Calculated properties

With DFT-HSE06, we obtain for K4Pt2Se3S [C2, No. 5] (remark: doubtful: it includes the strain energy of another functional's geometry) a K2PtSe2–K2PtS2 mixing energy (Immm endmembers as reference) of 4.507 meV per atom. With HISS, we obtain for K2PtSeS [C2/c, No. 15] (remark: doubtful: it includes the strain energy of another functional's geometry) a K2PtSe2–K2PtS2 mixing energy (Immm endmembers as reference) of 8.066 meV per atom.